Q: What does HSE06 on r²SCAN geometries give for a Zn atom (bonded to 3 O and 1 H; to 4 O without the defect; 1.72 Å from the defect) at an O vacancy holding two H (charge +2; as one H on metal and a hydroxyl; the missing O was bonded to 1 Ga and 3 Zn; nearest metals Zn at 1.8 Å, Zn at 1.9 Å, Zn at 2.7 Å, Ga at 3.1 Å and In at 3.4 Å) in amorphous InGaZnO4 (remark: such values missed their lab check; a learned potential made the glass)?
A: The quadrupole coupling C_Q of ⁶⁷Zn is -16.3 MHz.